Formula; Symmetry; Functional; Result
monoclinic GaAu5Ag6; C2/m, No. 12; DFT (r2SCAN); "bare Drude plasma energy 7.13 eV; smallest principal Drude plasma energy ħω_p 6.78 eV; localised surface plasmon Q factor (−ε_1/ε_2) for 633 nm light 3.5; fraction of incident sunlight absorbed by an opaque specimen 18 %; luminous transmittance of a 10 nm thick film 52 %; width of the hyperbolic region 0.00 eV"
PrSF; P4/nmm; DFT (r2SCAN); energy spacing of the two uppermost valence bands 0.00 eV